The (111) surface of Ti7NbN8 [Fm-3m] (ending in half a plane of Ti over 4 N) was studied in r2SCAN, where its averaged surface energy E_surf equals 3.13 J/m^2 and its directionally averaged mean tensile surface stress f equals -0.4 N/m.
double perovskite OsBa2NaO6 (100) (O-terminated, with 2 Ba beneath and, on the other side, NaOsO4-terminated, with O beneath) was studied in r2SCAN, where its averaged surface energy E_surf equals 0.96 J/m^2 and its directionally averaged mean tensile surface stress f equals 0.6 N/m.
hexagonal Ga2Pt3Ca (0001) [P6/mmm, No. 191] (CaGa2-terminated, with 3 Pt beneath and, on the other side, terminated by 3 Pt, with CaGa2 beneath) was studied in r2SCAN, where its averaged surface energy E_surf equals 1.54 J/m^2 and its directionally averaged mean tensile surface stress f equals 1.9 N/m.
Within r2SCAN+rVV10, monoclinic Ge3SbSe6 (001) [P21/m, No. 11] (Se-terminated, with Ge and Se beneath and, on the other side, Se-terminated, with Se and Ge beneath) is found to have an averaged surface energy E_surf of 0.18 J/m^2 and a directionally averaged mean tensile surface stress f of 0.1 N/m.
Within r2SCAN, cubic Al20Cr2Ca (110) [Fd-3m, No. 227] (terminated by 5 Al, with 2 Al beneath and, on the other side, CaCrAl5-terminated, with 5 Al beneath) is found to have an averaged surface energy E_surf of 1.16 J/m^2 and a directionally averaged mean tensile surface stress f of 1.5 N/m.
The (310) surface of Sr2PrCu2GaO7 [Ima2] (ending in Ga over O and, on the other side, ending in Cu over Cu and Sr) was studied in r2SCAN, where its averaged surface energy E_surf equals 1.21 J/m^2 and its directionally averaged mean tensile surface stress f equals 0.1 N/m.
Within r2SCAN, trigonal Ir3Si2 (10-10) [P-3m1, No. 164] (IrSi-terminated, with IrSi beneath and, on the other side, Ir-terminated, with IrSi beneath) is found to have an averaged surface energy E_surf of 2.48 J/m^2 and a directionally averaged mean tensile surface stress f of 2.7 N/m.
Within r2SCAN, orthorhombic IrNiMg (011) [Imma, No. 74] (Ni2Ir-terminated, with Mg beneath and, on the other side, Mg-terminated, with Ir beneath) is found to have an averaged surface energy E_surf of 2.01 J/m^2 and a directionally averaged mean tensile surface stress f of 1.9 N/m.
The (110) surface of Bi3RhO7 [C2221] (ending in 3 O over Bi2Rh2 and, on the other side, ending in 2 O over 2 O and 2 Bi) was studied in r2SCAN, where its averaged surface energy E_surf equals 0.66 J/m^2 and its directionally averaged mean tensile surface stress f equals 0.8 N/m.
Within r2SCAN, the (33-1) surface of Mg2CdO3 [Cc] (ending in O over Mg2CdO) is found to have an averaged surface energy E_surf of 1.32 J/m^2, a height of occupied surface states above the valence-band maximum (VBM) of 0.33 eV and a directionally averaged mean tensile surface stress f of -0.8 N/m.
The (101) surface of GaCrTeO6 [P42nm] (ending in O over Cr and, on the other side, ending in O over Ga) was studied in r2SCAN+U, where its averaged surface energy E_surf equals 1.51 J/m^2, its height of occupied surface states above the valence-band maximum (VBM) equals 0.46 eV and its directionally averaged mean tensile surface stress f equals -0.5 N/m.
Within r2SCAN, tetragonal In5Mg3Ba2 (100) [P-4m2, No. 115] (BaMgIn3-terminated, with BaMg2In2 beneath and, on the other side, BaMg2In2-terminated, with BaMgIn3 beneath) is found to have an averaged surface energy E_surf of 0.76 J/m^2 and a directionally averaged mean tensile surface stress f of 0.4 N/m.
Within r2SCAN, the (100) surface of Mg3HgS4 [P-43m] (ending in Mg (out of MgHg) over 2 S and, on the other side, ending in Hg (out of MgHg) over 2 S) is found to have an averaged surface energy E_surf of 0.68 J/m^2 and a directionally averaged mean tensile surface stress f of -0.4 N/m.
Within r2SCAN, tetragonal InIr2Nb2Sb (001) [I-42d, No. 122] (terminated by 2 Ir, with Nb2InSb beneath and, on the other side, Nb2InSb-terminated, with 2 Ir beneath) is found to have an averaged surface energy E_surf of 2.39 J/m^2 and a directionally averaged mean tensile surface stress f of 1.5 N/m.
orthorhombic AlVZr (011) [Imma, No. 74] (Zr-terminated, with Al beneath and, on the other side, V2Al-terminated, with Zr beneath) was studied in r2SCAN, where its averaged surface energy E_surf equals 1.94 J/m^2 and its directionally averaged mean tensile surface stress f equals 1.0 N/m.
Within r2SCAN, rhombohedral Zn3RhCa2 (0001) [R-3m, No. 166] (Ca-terminated, with Rh beneath and, on the other side, terminated by 3 Zn, with Ca beneath) is found to have an averaged surface energy E_surf of 1.09 J/m^2 and a directionally averaged mean tensile surface stress f of 0.6 N/m.